Simulation summary

vacancy-compensated Ca-doped Pca2₁ HfO2, Ca on 3.12% of cation sites and vacancies on 1.56% of O sites, single-domain (111) epitaxial film at +2% in-plane biaxial strain, single Hf31CaO63 SQS, 1 ∥ long axis, 3 ∥ polarization defined relative to the fluorite phase by r2SCAN+rVV10 (remark: not checked against measurements) => elastic modulus C11 312 GPa, elastic modulus C22 383 GPa, elastic modulus C33 385 GPa, elastic modulus C23 118 GPa, elastic modulus C13 87 GPa, elastic modulus C12 116 GPa
wurtzite Ga0.75Sc0.25N with 8.33% B on the cation sublattice, cell and ions relaxed to zero stress, one Ga32Sc12B4N48 SQS cell, single ferroelectric domain by LDA (remark: not checked against measurements) => elastic modulus C11 275 GPa, elastic modulus C12 134 GPa, elastic modulus C13 117 GPa, elastic modulus C33 266 GPa, elastic modulus C44 77 GPa